Calculated properties

- HCl-adsorbed Si(100) (θ = 0.8 HCl/nm², clean starting surface: p(2×2), buckled dimers), 1.18 nm² surface cell: r²SCAN+rVV10 (remark: from a provisional projection) arithmetic mean of the Cl-Si ICOHP over added Cl atoms bonded to 1 Si -6.95 eV, average covalent bond order ICOBI between Cl and Si for newly added Cl bonded to 1 Si 0.88